Calculated properties

| Formula | Symmetry | System | Theory | Mean lattice thermal conductivity at 300 K by the Boltzmann equation in r2SCAN+U, with one element's mass changed [W/(m K)] | Mean lattice thermal conductivity with one isotope of each element at 300 K by the Boltzmann equation in r2SCAN+U, with one element's mass changed [W/(m K)] | Mean width of the phonons, as a share of their frequency, at 300 K by the Boltzmann equation in r2SCAN+U, with one element's mass changed [%] | Share of the lattice thermal conductivity that is tunnelling between modes at 300 K by the Boltzmann equation in r2SCAN+U, with one element's mass changed [%] | Share of the heat-carrying phonons' scattering that is by four-phonon collisions at 300 K by the Boltzmann equation in r2SCAN+U, with one element's mass changed [%] | Free path beyond which half of the heat is carried at 300 K by the Boltzmann equation in r2SCAN+U, with one element's mass changed [nm] |
|---|---|---|---|---|---|---|---|---|---|
| trigonal ScAlMoO6 | P321, no. 150 | temperature: 300, mass of: Sc, mass: 114.8 | Boltzmann equation in r2SCAN+U, with Sc's mass set to 114.8 | 3.54 | 3.57 | 2.9 | 18 | 6 | 53 |